The band of the symmetric C-H stretch of CH3 bonded to C (2 modes per cell) at the reacting site after the step O-H* + Hf(MeCp)2Me(OMe) → O-Hf(MeCp)2(OMe)* + CH4 on hydroxylated α-Al2O3(0001), with 15.3 bridging OH per nm² (1.4 nm² cell) was studied in PBEsol (remark: the product may have lower forms), where its average interatomic distance in the bonds that stretch equals 1.105 Å.